Calculated properties

crystal	space group	functional	result
LaCuGa	P63/mmc	PET-OMAD-S (machine-learned potential)	frequency of the lowest Γ-point optical mode (negative values denote imaginary frequencies) -45.99 cm^-1
lutetium aluminum oxide Lu9Al3O2	P-3m1	WC	near-Fermi-level density of states (DOS, window half-width ≈ 0.4 eV) 0.695 states/eV per atom